Formula; Space group; System; expt.; Method; Remark; Magnetization M [μ_B/atom]
Fe7 Ga1; Fm3̄m, #225; -; -; GGA-PBEsol; doubtful: the cell isn't fully relaxed; 1.6
Mg1 Mn1 Pt2; Cmmm, #65; -; -; LDA; -; 1.1
Au1 F6 Fe1; R3̄, #148; -1.6% (101̄0) biaxial strain; -; r²SCAN; -; 0.4
S2 Te2 Ti1 W1; P6̄m2, #187; +2% uniaxial strain parallel to [112̄0]; -; HSE; doubtful: the cells may be in different spin or electronic states, so their differences needn't come from the stated change; 0.0
Ni1 O1; R3̄m, #166; -; -; DD-PBE0; -; 0.0
F4 Rb2 V1; I4/mmm, #139; +1% biaxial (001) strain at constant perpendicular cell length; -; LDA; -; 0.0
Co5 W1; P6̄2m, #189; -; -; GGA-PBEsol; -; 0.6
MnNiO2; Cmmm; -; -; r²SCAN; doubtful; 1.2
Ca1 Co2 O6; P3̄1m, #162; +2.25% uniaxial strain parallel to [112̄0]; -; TM; -; 0.4
Re1 S1 Se3 Ti1; P3m1, #156; -; -; r2SCAN+rVV10; -; 0.1
In1 Mn1; P4/mmm, #123; -; -; GGA-PBEsol; -; 1.4
rhombohedral BiFeO₃; R3c, #161; -3% (0001) biaxial strain; BiFeO3 (perovskite): saturation moment per atom 0.01 μB (in a saturating field, 5 K, weak ferromagnetism of canted antiferromagnet, epitaxial film, SQUID magnetometry); PBEsol+SOC; -; 0.0
Ni6 Rh3 Sc2 Y1; C2/m, #12; -; -; r²SCAN; -; 0.3
Ti1 Y4 Zn6 Zr1; C2/m, #12; -; -; GGA-PBEsol; doubtful: two programs disagree under PBEsol; 0.1
Co4 Rh1; I4/m, #87; -; -; WC; -; 1.5
TiAgF6; P-1; +1% biaxial strain in the (001) plane; -; HSE; -; 0.1
Ag1 Cu1 F6; P312, #149; [112̄0], [11̄00] shear strain component = +2.4%; -; r²SCAN; -; 0.0
Mg4 O5 V1; I4/m, #87; -; -; LDA (VWN); not the ground state; 0.3
Fe2 Ni1 Pt5; I4/mmm, #139; -3.6% (001) biaxial strain; -; r2SCAN+rVV10; -; 1.2
CuCo2Ni2; C2/m; -; -; HSE; doubtful: the cell isn't fully relaxed; 1.1
B1 La1 Ni1 Rh2; P4/mmm, #123; cell parameters taken from ScRh₂NiB; -; r²SCAN; -; 0.0
N1 Ti1; P6̄m2, #187; -; -; r2SCAN+SOC; doubtful; 0.4
Hf3 In1 Mn2; Cmmm, #65; cell parameters taken from Hf₃Ti₂In; -; r2SCAN+rVV10; -; 0.9
Mg1 O3 V1; Cmcm, #63; -0.8% (100) biaxial strain; -; GGA-PBEsol; -; 0.2